Computed values

With rev-vdW-DF2, we obtain for CH3CHNCH3/CoSi2(110) with mixed Co/Si termination a shortest C–Si bond length between adsorbate and surface of 1.95 Å, a shortest N–Si bond length between adsorbate and surface of 1.74 Å, an adsorbate C–C bond length of 1.53 Å and a d(C–N) in the adsorbate of 1.46 Å.